trigonal VW$_2$Se$_4$Te$_2$ in P3m1, trigonal by PBEsol+DMFT => largest persistent d-electron local moment in the paramagnet 0.800 μ_B, max. instantaneous d moment 2.029 μ_B, m*/m$_{band}$ 1.614
trigonal TiMo$_2$Si$_2$C$_5$ in P3m1, trigonal by PBEsol+DMFT => largest persistent d-electron local moment in the paramagnet 0.172 μ_B, max. instantaneous d moment 1.743 μ_B, m*/m$_{band}$ 1.118
CuF3 in C2/m, +3% shear strain between [010] and [001] by PBEsol+DMFT => largest persistent d-electron local moment in the paramagnet 1.799 μ_B, max. instantaneous d moment 1.846 μ_B
MoCoPt2 in P4/mmm by PBEsol+DMFT => largest persistent d-electron local moment in the paramagnet 0.506 μ_B, max. instantaneous d moment 1.849 μ_B, m*/m$_{band}$ 1.452
CaInVF6 in P312, +2% uniaxial strain along [0001] by PBEsol+DMFT => largest persistent d-electron local moment in the paramagnet 1.966 μ_B, max. instantaneous d moment 2.082 μ_B
Ti2Co4Al3 in P-3m1 by PBEsol+DMFT => largest persistent d-electron local moment in the paramagnet 0.418 μ_B, max. instantaneous d moment 1.594 μ_B, m*/m$_{band}$ 1.657
Fe3Co2Pt6Ni in Amm2, at 4.5 GPa by PBEsol+DMFT => largest persistent d-electron local moment in the paramagnet 2.584 μ_B, max. instantaneous d moment 2.818 μ_B
AgAlTiTe4 in I-4 by PBEsol+DMFT => largest persistent d-electron local moment in the paramagnet 0.036 μ_B, max. instantaneous d moment 1.542 μ_B
tetragonal NiCo$_2$Ge$_2$ in P4/mbm, tetragonal by PBEsol+DMFT => largest persistent d-electron local moment in the paramagnet 0.153 μ_B, max. instantaneous d moment 1.359 μ_B, m*/m$_{band}$ 1.485
tetragonal TiMn$_2$Ga$_5$ in I4/mmm, tetragonal by PBEsol+DMFT => largest persistent d-electron local moment in the paramagnet 2.720 μ_B, max. instantaneous d moment 3.087 μ_B
tetragonal RhCuAl$_3$ in I4mm, tetragonal by PBEsol+DMFT => largest persistent d-electron local moment in the paramagnet 0.060 μ_B, max. instantaneous d moment 1.095 μ_B, m*/m$_{band}$ 1.037
CsRuO3 in R-3m, #166 by PBEsol+DMFT => largest persistent d-electron local moment in the paramagnet 0.259 μ_B, max. instantaneous d moment 1.618 μ_B, m*/m$_{band}$ 1.252